Simulation summary

crystal & space group & theory & result \\
\hline
tetragonal intermetallic Nb5VPt2 & P-4m2 & r2SCAN meta-GGA & second-order elastic constant C11 398 GPa; second-order elastic constant C12 127 GPa; second-order elastic constant C13 114 GPa; second-order elastic constant C33 390 GPa; second-order elastic constant C44 75.1 GPa; second-order elastic constant C66 71.0 GPa \\
orthorhombic titanium oxide TiO2 & Pnma & r2SCAN meta-GGA & second-order elastic constant C44 53.6 GPa; second-order elastic constant C55 25.5 GPa; second-order elastic constant C66 24.2 GPa \\
monoclinic intermetallic Sr3Pd4Ga2 & C2/m & r2SCAN meta-GGA & second-order elastic constant C44 30.4 GPa; second-order elastic constant C55 17.2 GPa; second-order elastic constant C66 20.6 GPa; second-order elastic constant C15 -3.5 GPa; second-order elastic constant C25 5.0 GPa; second-order elastic constant C35 2.5 GPa \\
V2FeRh3 & Cmmm & r2SCAN meta-GGA & second-order elastic constant C44 135 GPa; second-order elastic constant C55 139 GPa; second-order elastic constant C66 178 GPa \\
monoclinic yttrium zinc manganese oxide Y2ZnMnO6 & P21/c & r²SCAN+U & second-order elastic constant C44 115 GPa; second-order elastic constant C55 86.9 GPa; second-order elastic constant C66 76.2 GPa; second-order elastic constant C15 1.8 GPa; second-order elastic constant C25 -4.7 GPa; second-order elastic constant C35 7.1 GPa \\
tetragonal scandium tantalum carbide ScTa4C4 & I4/m & r2SCAN meta-GGA & second-order elastic constant C16 34.5 GPa \\
orthorhombic intermetallic Cu5Ag & Pmmm & r2SCAN meta-GGA & second-order elastic constant C44 86.2 GPa; second-order elastic constant C55 37.6 GPa; second-order elastic constant C66 82.3 GPa \\
NiP2 & Pnnm & r2SCAN meta-GGA & second-order elastic constant C44 74.5 GPa; second-order elastic constant C55 142 GPa; second-order elastic constant C66 119 GPa \\
RuRh2Pt2 & Immm & r2SCAN meta-GGA & second-order elastic constant C11 521 GPa; second-order elastic constant C12 210 GPa; second-order elastic constant C13 157 GPa; second-order elastic constant C22 442 GPa; second-order elastic constant C23 222 GPa; second-order elastic constant C33 460 GPa \\
Sc2Ga3 & Fdd2 & r2SCAN meta-GGA & second-order elastic constant C11 167 GPa; second-order elastic constant C12 52.0 GPa; second-order elastic constant C13 44.2 GPa; second-order elastic constant C22 156 GPa; second-order elastic constant C23 60.5 GPa; second-order elastic constant C33 163 GPa \\
cubic intermetallic ZrNb2Ir & F-43m & r2SCAN meta-GGA & second-order elastic constant C11 332 GPa; second-order elastic constant C12 131 GPa; second-order elastic constant C44 61.1 GPa \\
tetragonal intermetallic Ta3Nb2Au & P4/mmm & r2SCAN meta-GGA & second-order elastic constant C11 267 GPa; second-order elastic constant C12 178 GPa; second-order elastic constant C13 153 GPa; second-order elastic constant C33 274 GPa; second-order elastic constant C44 48.0 GPa; second-order elastic constant C66 67.7 GPa \\
triclinic C6H8N2O6 & P-1 & r²SCAN+rVV10 & second-order elastic constant C24 0.7 GPa; second-order elastic constant C25 6.2 GPa; second-order elastic constant C26 -5.0 GPa; second-order elastic constant C34 -0.1 GPa; second-order elastic constant C35 4.3 GPa; second-order elastic constant C36 2.0 GPa \\
LaAgTa2O7 & I-4m2 & r2SCAN meta-GGA & second-order elastic constant C11 291 GPa; second-order elastic constant C12 33.9 GPa; second-order elastic constant C13 76.1 GPa; second-order elastic constant C33 122 GPa; second-order elastic constant C44 7.9 GPa; second-order elastic constant C66 65.8 GPa \\
monoclinic Cu1 Sb1 Se3 Sr1 & P21/m & r²SCAN+rVV10 & second-order elastic constant C44 20.8 GPa; second-order elastic constant C55 21.5 GPa; second-order elastic constant C66 42.7 GPa; second-order elastic constant C15 -3.7 GPa; second-order elastic constant C25 -2.2 GPa; second-order elastic constant C35 -0.7 GPa \\
orthorhombic intermetallic SrCaAg & Cmcm & r2SCAN meta-GGA & second-order elastic constant C44 15.0 GPa; second-order elastic constant C55 9.5 GPa; second-order elastic constant C66 12.8 GPa \\